4H-SiC (P63mc), Ge on Si's site next to vanadium (V, which isn't a vacancy) on Si's site, 4H polytype, charge 0, spin 1/2, on the hexagonal site of Si and the quasi-cubic site of Si, about Cs symmetry, nucleus: Si with 4 C at 1.86 to 1.89 Å, 3.13 Å from the atom with the most spin, mean of 2 alike / r²SCAN on HSE06 geometries / Voronoi atomic spin population ρ 0.010 electrons
diamond cubic Si (Fd-3m), Au on Si's site next to In on Si's site, charge +1, spin 1/2, about Cs symmetry, nucleus: In with 3 Si at 2.54 to 2.55 Å and 1 Au at 2.73 Å, part of the defect, 4.03 Å from the atom with the most spin / HSE06 / Voronoi atomic spin population ρ 0.010 electrons / Ns↑ − Ns↓ in the atom's PAW sphere -0.002 electrons / p-orbital spin population in the atom's PAW sphere 0.012 electrons / atomic d spin population ρd (PAW sphere) 0.009 electrons
monoclinic HfO2 (P21/c), interstitial Ir, charge 0, spin 1/2, about C1 symmetry, nucleus: Hf with 7 O at 2.09 to 2.27 Å and 1 Ir at 2.55 Å, 2.55 Å from the atom with the most spin / DD-PBE0 on HSE06 geometries (remark: this charge is never the stable one) / Voronoi atomic spin population ρ 0.065 electrons
wurtzite AlN, substitutional Ir impurity at the Al site, charge +1, spin 1/2, about C1 symmetry, nucleus: Al with 4 N at 1.87 to 1.88 Å, 3.25 Å from the atom with the most spin / r²SCAN on HSE06 geometries / Voronoi atomic spin population ρ 0.016 electrons